Q: What does CCSD(T)//ωB97X-D3(BJ) give for gaseous MoMe5 (name: pentamethylmolybdenum) (remark: not checked against measurements; spin-contaminated)?
A: The electron affinity (vertical) is 0.30 eV.